1. single gas-phase pair of neutral Cs and Au atoms, lowest state found, E(AB) − E(A) − E(B): scalar-relativistic LDA (remark: not checked against measurements) potential energy of interaction with the atoms 1.5 Å apart 37.71 eV, potential energy of interaction with the atoms 1.6 Å apart 23.94 eV, potential energy of interaction with the atoms 1.8 Å apart 8.729 eV, potential energy of interaction with the atoms 2 Å apart 1.964 eV, potential energy of interaction with the atoms 2.2 Å apart -1.090 eV, potential energy of interaction with the atoms 2.4 Å apart -2.489 eV